{"compound": "PF3 adsorbate on the Co/Si-terminated CoSi(100) facet", "method": "detailed balance with unit sticking on r2SCAN+rVV10//rev-vdW-DF2", "remark": "the same calculation in rev-vdW-DF2 missed its lab check on binding energies; the slab's lower magnetic state isn't used", "log10 of the desorption rate constant in s⁻¹ (200 °C)": -6.1, "log10 of the desorption rate constant in s⁻¹ (300 °C)": -2.2, "log10 of the desorption rate constant in s⁻¹ (400 °C)": 0.5}
{"compound": "SiCl3CH3 adsorbed on Si-terminated CoSi2(111)", "method": "detailed balance with unit sticking on rev-vdW-DF2", "remark": "this method missed its lab check on binding energies", "log10 of the desorption rate constant in s⁻¹ (200 °C)": 12.3, "log10 of the desorption rate constant in s⁻¹ (300 °C)": 12.9, "log10 of the desorption rate constant in s⁻¹ (400 °C)": 13.2}
{"compound": "N2H4 adsorbed on the Ru(0001) surface", "method": "detailed balance with unit sticking on rev-vdW-DF2", "remark": "this method missed its lab check on binding energies", "log10 of the desorption rate constant in s⁻¹ (200 °C)": -0.6, "log10 of the desorption rate constant in s⁻¹ (300 °C)": 2.4, "log10 of the desorption rate constant in s⁻¹ (400 °C)": 4.5}
{"compound": "HCOOH adsorbed on the Mo(110) surface", "method": "detailed balance with unit sticking on rev-vdW-DF2", "remark": "this method missed its lab check on binding energies", "log10 of the desorption rate constant in s⁻¹ (200 °C)": 0.1, "log10 of the desorption rate constant in s⁻¹ (300 °C)": 3.2, "log10 of the desorption rate constant in s⁻¹ (400 °C)": 5.3}
{"compound": "atomic Cl adsorbed on Si-terminated C49-TiSi2(021) (axes a < c < b)", "method": "detailed balance with unit sticking on rev-vdW-DF2", "remark": "this method missed its lab check on binding energies", "log10 of the desorption rate constant in s⁻¹ (200 °C)": -25.3, "log10 of the desorption rate constant in s⁻¹ (300 °C)": -18.3, "log10 of the desorption rate constant in s⁻¹ (400 °C)": -13.5}
{"compound": "tmeda adsorbed on Co(0001)", "system": "tmeda: tetramethylethylenediamine", "method": "detailed balance with unit sticking on rev-vdW-DF2", "remark": "this method missed its lab check on binding energies", "log10 of the desorption rate constant in s⁻¹ (200 °C)": 4.3, "log10 of the desorption rate constant in s⁻¹ (300 °C)": 6.9, "log10 of the desorption rate constant in s⁻¹ (400 °C)": 8.6}
{"compound": "CO2(ads) on Al-terminated CuAl2(001), θ phase", "method": "detailed balance with unit sticking on optB88-vdW//rev-vdW-DF2", "remark": "the same calculation in rev-vdW-DF2 missed its lab check on binding energies", "log10 of the desorption rate constant in s⁻¹ (200 °C)": 0.1, "log10 of the desorption rate constant in s⁻¹ (300 °C)": 2.9, "log10 of the desorption rate constant in s⁻¹ (400 °C)": 4.9}
{"compound": "Ni(iPr-dad)2 adsorbed on Ni/Si-terminated NiSi(111)", "system": "iPr-dad: 1,4-diisopropyl-1,4-diazabutadiene", "method": "detailed balance with unit sticking on rev-vdW-DF2", "remark": "this method missed its lab check on binding energies", "log10 of the desorption rate constant in s⁻¹ (200 °C)": 1.4, "log10 of the desorption rate constant in s⁻¹ (300 °C)": 4.7, "log10 of the desorption rate constant in s⁻¹ (400 °C)": 7.0}
{"compound": "HBr on Al-terminated gamma-TiAl(110)", "method": "detailed balance with unit sticking on optB88-vdW//rev-vdW-DF2", "remark": "the same calculation in rev-vdW-DF2 missed its lab check on binding energies", "log10 of the desorption rate constant in s⁻¹ (200 °C)": 11.2, "log10 of the desorption rate constant in s⁻¹ (300 °C)": 11.7, "log10 of the desorption rate constant in s⁻¹ (400 °C)": 12.0}
{"compound": "CH2NH adsorbate on a Sc/Si-terminated ScSi(010) slab (bulk axes c < a < b)", "method": "detailed balance with unit sticking on optB88-vdW//rev-vdW-DF2", "remark": "the same calculation in rev-vdW-DF2 missed its lab check on binding energies", "log10 of the desorption rate constant in s⁻¹ (200 °C)": -2.3, "log10 of the desorption rate constant in s⁻¹ (300 °C)": 1.0, "log10 of the desorption rate constant in s⁻¹ (400 °C)": 3.3}
{"compound": "SiHCl3 on tetragonal WSi2(112) with Si termination", "method": "detailed balance with unit sticking on r2SCAN+rVV10//rev-vdW-DF2", "remark": "the same calculation in rev-vdW-DF2 missed its lab check on binding energies", "log10 of the desorption rate constant in s⁻¹ (200 °C)": 12.1, "log10 of the desorption rate constant in s⁻¹ (300 °C)": 12.7, "log10 of the desorption rate constant in s⁻¹ (400 °C)": 13.1}
{"compound": "Rh(acac)(CO)2 adsorbed on Rh(211)", "system": "acac: acetylacetonate", "method": "detailed balance with unit sticking on rev-vdW-DF2", "remark": "this method missed its lab check on binding energies; some starts fell apart, so it may be short-lived", "log10 of the desorption rate constant in s⁻¹ (200 °C)": -25.6, "log10 of the desorption rate constant in s⁻¹ (300 °C)": -18.0, "log10 of the desorption rate constant in s⁻¹ (400 °C)": -12.7}
{"compound": "SiCl3OH(ads) on hex. MoSi2(10-11) (Si-term.)", "method": "detailed balance with unit sticking on r2SCAN+rVV10//rev-vdW-DF2", "remark": "the same calculation in rev-vdW-DF2 missed its lab check on binding energies", "log10 of the desorption rate constant in s⁻¹ (200 °C)": 11.3, "log10 of the desorption rate constant in s⁻¹ (300 °C)": 12.1, "log10 of the desorption rate constant in s⁻¹ (400 °C)": 12.7}
{"compound": "Al(N(CH3)2)2Cp adsorbate on the (110) face of NiAl terminated by aluminum and nickel", "method": "detailed balance with unit sticking on optB88-vdW//rev-vdW-DF2", "remark": "the same calculation in rev-vdW-DF2 missed its lab check on binding energies", "log10 of the desorption rate constant in s⁻¹ (200 °C)": -5.9, "log10 of the desorption rate constant in s⁻¹ (300 °C)": -1.3, "log10 of the desorption rate constant in s⁻¹ (400 °C)": 2.0}
{"compound": "C2H4 on Si-terminated NiSi2(111)", "method": "detailed balance with unit sticking on rev-vdW-DF2", "remark": "this method missed its lab check on binding energies", "log10 of the desorption rate constant in s⁻¹ (200 °C)": 5.5, "log10 of the desorption rate constant in s⁻¹ (300 °C)": 7.4, "log10 of the desorption rate constant in s⁻¹ (400 °C)": 8.8}
{"compound": "C2H6 adsorbed on Ru/Si-terminated CsCl-type RuSi(110)", "method": "detailed balance with unit sticking on r2SCAN+rVV10//rev-vdW-DF2", "remark": "the same calculation in rev-vdW-DF2 missed its lab check on binding energies", "log10 of the desorption rate constant in s⁻¹ (200 °C)": 11.3, "log10 of the desorption rate constant in s⁻¹ (300 °C)": 11.7, "log10 of the desorption rate constant in s⁻¹ (400 °C)": 12.0}
{"compound": "adsorbed N2 on the silicon-terminated (210) surface of HfSi (indexed with b < c < a)", "method": "detailed balance with unit sticking on r2SCAN+rVV10//rev-vdW-DF2", "remark": "the same calculation in rev-vdW-DF2 missed its lab check on binding energies", "log10 of the desorption rate constant in s⁻¹ (200 °C)": 7.5, "log10 of the desorption rate constant in s⁻¹ (300 °C)": 8.8, "log10 of the desorption rate constant in s⁻¹ (400 °C)": 9.6}
{"compound": "CHCF adsorbed on the Ir(111) surface", "method": "detailed balance with unit sticking on RPBE//rev-vdW-DF2", "remark": "the same calculation in rev-vdW-DF2 missed its lab check on binding energies", "log10 of the desorption rate constant in s⁻¹ (200 °C)": -13.3, "log10 of the desorption rate constant in s⁻¹ (300 °C)": -7.9, "log10 of the desorption rate constant in s⁻¹ (400 °C)": -4.2}
{"compound": "ZnI2 adsorbed on the Cu(111) surface", "method": "detailed balance with unit sticking on optB88-vdW//rev-vdW-DF2", "remark": "the same calculation in rev-vdW-DF2 missed its lab check on binding energies; an adsorbate has partly split; close to its periodic image, so may depend on the cell's size; some starts fell apart, so it may be short-lived", "log10 of the desorption rate constant in s⁻¹ (200 °C)": -4.1, "log10 of the desorption rate constant in s⁻¹ (300 °C)": -0.7, "log10 of the desorption rate constant in s⁻¹ (400 °C)": 1.6}
{"compound": "C2H4 adsorbed on Mo/N-terminated β-Mo2N(001)", "method": "detailed balance with unit sticking on r2SCAN+rVV10//rev-vdW-DF2", "remark": "the same calculation in rev-vdW-DF2 missed its lab check on binding energies", "log10 of the desorption rate constant in s⁻¹ (200 °C)": -1.6, "log10 of the desorption rate constant in s⁻¹ (300 °C)": 1.5, "log10 of the desorption rate constant in s⁻¹ (400 °C)": 3.8}
{"compound": "WO2Br2 adsorbed on W(110)", "method": "detailed balance with unit sticking on RPBE//rev-vdW-DF2", "remark": "the same calculation in rev-vdW-DF2 missed its lab check on binding energies; a bond is so stretched that an adsorbate may be little more than its pieces", "log10 of the desorption rate constant in s⁻¹ (200 °C)": -12.4, "log10 of the desorption rate constant in s⁻¹ (300 °C)": -7.1, "log10 of the desorption rate constant in s⁻¹ (400 °C)": -3.4}
{"compound": "CH3NCH2 adsorbed on Si-terminated Mo3Si(110)", "method": "detailed balance with unit sticking on optB88-vdW//rev-vdW-DF2", "remark": "the same calculation in rev-vdW-DF2 missed its lab check on binding energies", "log10 of the desorption rate constant in s⁻¹ (200 °C)": 1.2, "log10 of the desorption rate constant in s⁻¹ (300 °C)": 4.2, "log10 of the desorption rate constant in s⁻¹ (400 °C)": 6.2}
{"compound": "CH3CCH on Ni-terminated δ-Ni2Si(100), indexed with b < a < c", "method": "detailed balance with unit sticking on r2SCAN+rVV10//rev-vdW-DF2", "remark": "the same calculation in rev-vdW-DF2 missed its lab check on binding energies", "log10 of the desorption rate constant in s⁻¹ (200 °C)": -6.0, "log10 of the desorption rate constant in s⁻¹ (300 °C)": -2.0, "log10 of the desorption rate constant in s⁻¹ (400 °C)": 0.8}
{"compound": "CH2CNH on Si-terminated TaSi2(10-12)", "method": "detailed balance with unit sticking on optB88-vdW//rev-vdW-DF2", "remark": "the same calculation in rev-vdW-DF2 missed its lab check on binding energies", "log10 of the desorption rate constant in s⁻¹ (200 °C)": -5.9, "log10 of the desorption rate constant in s⁻¹ (300 °C)": -1.7, "log10 of the desorption rate constant in s⁻¹ (400 °C)": 1.3}
{"compound": "Co(EtCp)2 adsorbed on Al/Co-terminated CoAl(110)", "method": "detailed balance with unit sticking on optB88-vdW//rev-vdW-DF2", "remark": "the same calculation in rev-vdW-DF2 missed its lab check on binding energies", "log10 of the desorption rate constant in s⁻¹ (200 °C)": 2.2, "log10 of the desorption rate constant in s⁻¹ (300 °C)": 5.2, "log10 of the desorption rate constant in s⁻¹ (400 °C)": 7.3}
{"compound": "AlHF2 on Al-terminated Al3Ti(110)", "method": "detailed balance with unit sticking on rev-vdW-DF2", "remark": "this method missed its lab check on binding energies", "log10 of the desorption rate constant in s⁻¹ (200 °C)": -2.0, "log10 of the desorption rate constant in s⁻¹ (300 °C)": 1.3, "log10 of the desorption rate constant in s⁻¹ (400 °C)": 3.6}
{"compound": "TiBr3 adsorbed on Si-terminated TiSi(210) (axes b < c < a)", "method": "detailed balance with unit sticking on rev-vdW-DF2", "remark": "this method missed its lab check on binding energies", "log10 of the desorption rate constant in s⁻¹ (200 °C)": -17.0, "log10 of the desorption rate constant in s⁻¹ (300 °C)": -10.9, "log10 of the desorption rate constant in s⁻¹ (400 °C)": -6.7}
{"compound": "MeCpH adsorbed on Al/Sc-terminated Al3Sc(111)", "system": "MeCpH: 1-methylcyclopentadiene", "method": "detailed balance with unit sticking on r2SCAN+rVV10//rev-vdW-DF2", "remark": "the same calculation in rev-vdW-DF2 missed its lab check on binding energies", "log10 of the desorption rate constant in s⁻¹ (200 °C)": 4.1, "log10 of the desorption rate constant in s⁻¹ (300 °C)": 6.5, "log10 of the desorption rate constant in s⁻¹ (400 °C)": 8.2}
{"compound": "NO adsorbed on Si-terminated PtSi(011) (axes b < a < c)", "method": "detailed balance with unit sticking on rev-vdW-DF2", "remark": "this method missed its lab check on binding energies", "log10 of the desorption rate constant in s⁻¹ (200 °C)": 2.3, "log10 of the desorption rate constant in s⁻¹ (300 °C)": 4.8, "log10 of the desorption rate constant in s⁻¹ (400 °C)": 6.6}
{"compound": "Al(CH3CH(CH2)CH3)2Cp adsorbed on Al-terminated RuAl(100)", "method": "detailed balance with unit sticking on rev-vdW-DF2", "remark": "this method missed its lab check on binding energies", "log10 of the desorption rate constant in s⁻¹ (200 °C)": 0.7, "log10 of the desorption rate constant in s⁻¹ (300 °C)": 4.2, "log10 of the desorption rate constant in s⁻¹ (400 °C)": 6.5}